Simulation summary

Crystal & Symmetry & Theory & Remark & Result \\
\hline
Ba₅Se₄Te & I4/m & revPBE0 & - & calculated band gap E_g 3.45 eV \\
La2Co2Si & R-3m & MACE-MPA-0 (machine-learned potential) & doubtful: the cell is unstable against strain in DFT & Hill-averaged shear modulus G_H 23.11 GPa; VRH-averaged elastic modulus E 60.64 GPa; elastic tensor component C11 122.0 GPa; elastic tensor component C12 34.39 GPa; elastic tensor component C13 29.69 GPa; elastic tensor component C33 70.39 GPa \\